Compound, Symmetry, System, Functional, Result
KRhGeS4, "Imma, #74", on the lattice of AgRhGeS4, HSE, calculated smallest direct gap 2.378 eV; median energy of the optical transitions 5.767 eV
LiGeBiS3, "P3m1, #156", -, AM05, calculated smallest direct gap 1.164 eV
MgCd2Hg2S5, "R3m, #160", at 2 GPa, HSE, calculated smallest direct gap 1.487 eV
Cu8SF6, "R-3, #148", -, HSE, calculated smallest direct gap 1.350 eV
Rb2SiAsP, Ima2, -, HSE12s, calculated smallest direct gap 2.295 eV
W2SSe2Te, "P3m1, #156", -, GW (G0W0 from r2SCAN), calculated smallest direct gap 1.373 eV
NiCdF6, "R-3, #148", "+2% uniaxial strain along [0001], other dimensions held", MN12-SX, calculated smallest direct gap 4.350 eV
KLaZrSnO6, "I-4, #82", -1% biaxial strain in the (110) plane, HSE06@PBE, calculated smallest direct gap 6.156 eV